We ran HISS on the complex of a regular Si–Si bond and added Cl close to the Si(001)–SiO₂ interface (structural model 2) (1.9 Å deep in Si, measured from interface 1) (remark: one site in one model; the passivant doesn't stay bonded at the defect; the defect moves or rebonds away from this site; includes a wider rearrangement of the stack; the same calculation in HSE06 missed its lab check) and found that its E(+1/-1) − EV, with EV of Si is 0.73 eV.